DFT results

[band alignment in G0W0 (on r²SCAN's bands)] YLa3O6 (Ia-3), (111)-oriented surface: ionisation energy by G0W0 at the most stable face = 6.40 eV, electron affinity by G0W0 = 1.35 eV
[band alignment in G0W0 (on r²SCAN's bands)] orthorhombic InS (Pnnm), (101) surface: ionisation energy by G0W0 at the most stable face = 6.03 eV, electron affinity by G0W0 = 4.08 eV